DFT results

monoclinic SmZrF₇ (#14) | r²SCAN | mean vibrational wavenumber of the Sm sublattice: 151 cm⁻¹ | mean vibrational wavenumber of the Zr sublattice: 248 cm⁻¹ | mean vibrational wavenumber of the F sublattice: 275 cm⁻¹
orthorhombic cesium tetrathioantimonate (Cs₃SbS₄) (#62) | r²SCAN+rVV10 | ω_max: 400 cm⁻¹ | maximum longitudinal phonon frequency at the Gamma point: 400 cm⁻¹ | arithmetic mean of the phonon frequencies: 139 cm⁻¹ | θD (from mean phonon frequency): 267 K | largest phonon band gap: 170 cm⁻¹ | vibrational energy at 0 K: 25.8 meV/atom
rhombohedral PbMgF₆ (#148), evaluated at temperature T = 300 K | r²SCAN | median mean free path of heat-carrying phonons: 22 nm | median group velocity of heat-carrying phonons: 2.5 km/s | median τ of heat-carrying phonons: 8.6 ps
half-Heusler ErPtSb, free carriers (electrons) | HSE06 | Seebeck coefficient at 900 K and a carrier concentration of 1e+18 cm⁻³: -184 μV K⁻¹ | Seebeck coefficient at 900 K and a carrier concentration of 1e+19 cm⁻³: -473 μV K⁻¹ | Seebeck coefficient at 900 K and a carrier concentration of 1e+20 cm⁻³: -313 μV K⁻¹ | Seebeck coefficient at 900 K and a carrier concentration of 1e+21 cm⁻³: -152 μV K⁻¹
LiFe(PO4)(OH) (P-1), at 300 K | r²SCAN+U | phononic part of the thermal conductivity for heat flow along the crystallographic a axis: 5.7 W m⁻¹ K⁻¹ | κL along b: 6.7 W m⁻¹ K⁻¹ | κL along c: 5.5 W m⁻¹ K⁻¹
tetragonal BaLaCrO₄ (#107) | r²SCAN+U | √⟨u²⟩ per Cartesian component for Ba at 0 K: 0.033 Å | √⟨u²⟩ per Cartesian component for La at 0 K: 0.034 Å | √⟨u²⟩ per Cartesian component for Cr at 0 K: 0.036 Å | √⟨u²⟩ per Cartesian component for O at 0 K: 0.060 Å
C18H32MnN2O8P2 (P-1) | r²SCAN+rVV10 and HSE06 | static εr: 4
rhombohedral NaTbSe₂ (#166) | r²SCAN+rVV10 | cV(298 K): 0.283 J/g·K
orthorhombic SrAl₄S₇ (#31) | r²SCAN (remark: signs depend on the cell's orientation) | electro-optical coefficient r33: 3.74 pm/V | electro-optical coefficient r23: 1.92 pm/V | electro-optical coefficient r13: 0.99 pm/V | electro-optical coefficient r51: 0.37 pm/V | electro-optical coefficient r42: -0.34 pm/V
tetragonal Ba₂ScO₃F (#107) | r²SCAN | high-frequency dielectric constant: 3.67 | vibrational part of the static dielectric constant: 14.3 | refractive index: 1.92 | optical anisotropy Δn: 0.041 | reflectivity below the band gap: 0.099 | αe: 13.1 Å³ per formula unit
tetragonal Zn₂SiS₄ (#121), hole carriers | r²SCAN + SOC | Seebeck coefficient at 900 K and a carrier concentration of 1e+18 cm⁻³: 785 μV K⁻¹ | Seebeck coefficient at 900 K and a carrier concentration of 1e+19 cm⁻³: 586 μV K⁻¹ | Seebeck coefficient at 900 K and a carrier concentration of 1e+20 cm⁻³: 390 μV K⁻¹ | Seebeck coefficient at 900 K and a carrier concentration of 1e+21 cm⁻³: 206 μV K⁻¹
Si2Te3 (P-31m) | r²SCAN+rVV10 | NN Si–Si separation: 2.29 Å | first-neighbor distance r(Si–Te): 2.51 Å
Y2Ag2Se3S (Cm) | r²SCAN | frequency of the strongest IR mode: 140 cm⁻¹ | integrated IR intensity (strongest peak): 426 km/mol | total IR intensity: 2834 km/mol | highest longitudinal-optic (LO) polar mode frequency: 300 cm⁻¹
BaGa12O19 (P63mc) | r²SCAN | powder d_eff: 0.09 pm/V | largest nonlinear optical coefficient d with fundamental and second harmonic polarised in the same direction: 0.23 pm/V | Miller δ: 0.004 pm/V
trigonal SrNiTeO₆ (#149) | r²SCAN+U | computed min. direct gap: 1.96 eV | computed band gap with SOC: 1.92 eV | computed Eg^dir (with SOC): 1.94 eV
RuSbS (P21/c) | r²SCAN | orientation-averaged linear CTE (100 K): 3.4 10⁻⁶/K | orientation-averaged linear CTE (200 K): 6.0 10⁻⁶/K | orientation-averaged linear CTE (300 K): 6.8 10⁻⁶/K | orientation-averaged linear CTE (400 K): 7.2 10⁻⁶/K | orientation-averaged linear CTE (500 K): 7.4 10⁻⁶/K | orientation-averaged linear CTE (700 K): 7.5 10⁻⁶/K